α-quartz SiO2, C–P complex (CO–PSi), charge 0, spin 1/2, about C1 symmetry, nucleus: O with 1 P at 1.57 Å and 1 Si at 1.64 Å, 2.65 Å from the atom with the most spin
functional: PBEsol on HSE06 geometries
isotropic ¹⁷O hyperfine constant A_iso: -25.7 MHz
anisotropic ¹⁷O hyperfine coupling constant b (A∥ = a + 2b): -7.11 MHz
C_Q(¹⁷O): -6.81 MHz
Voronoi spin population of the atom: 0.044 electrons